DFT results

r2SCAN predicts that rhombohedral In6WO12 (R-3, No. 148) has a bulk modulus of 174 GPa. r2SCAN predicts that Lu2Ge2O7 (C2/m) has a bulk modulus of 142 GPa.